Compound  Case  Functional  Remark  log10 of the forward rate constant in s⁻¹ at 200 °C  log10 of the forward rate constant in s⁻¹ at 300 °C  log10 of the forward rate constant in s⁻¹ at 400 °C
the reaction RuO(C6H6)* → RuO* + C6H6* on Ru(10-15)  -  harmonic transition-state theory on r2SCAN+rVV10//rev-vdW-DF2  the same calculation in rev-vdW-DF2 missed its lab check on barriers; a bond is so stretched that an adsorbate may be little more than its pieces  9.7  10.3  10.8
the reaction BH3* → BH2* + H* on Mo(110) precovered with 8.0 O per nm²  1.12 nm² cell  harmonic transition-state theory on RPBE//rev-vdW-DF2  the layer rearranges into a higher form than its reference, and a lower one may exist  11.5  11.9  12.1